First-principles data

amorphous HfO2 surface with 6.7 F atoms per nm², reaction [C4H9S]* + MoO2Cl2 → Cl* + [C4H9S]MoO2Cl at a full inhibitor layer of butanethiol (bound by BuSH + F* → C4H9S* + HF; 4.2 per nm²), at a gas pressure of 10 Pa, in a 1.19 nm² simulation cell
functional: transition-state theory on optB88-vdW//r2SCAN+rVV10
remark: not checked against measurements; an unconfirmed saddle; one patch of a glass that a learned potential made; the slab has a lower form; with estimated vibrations
log10 of the net rate per site in s⁻¹, ignoring competing reactions (250 °C): 0.8
log10 of the net rate per site in s⁻¹, ignoring competing reactions (400 °C): 1.9
log10 of the net rate per site in s⁻¹, ignoring competing reactions (550 °C): 2.2